According to r2SCAN+rVV10, trigonal Hf$_{3}$Zr$_{2}$S$_{6}$Se$_{4}$ (space group P3m1) (remark: doubtful: it includes the strain energy of another functional's geometry) has an E$_{f}$ of -1.74 eV per atom.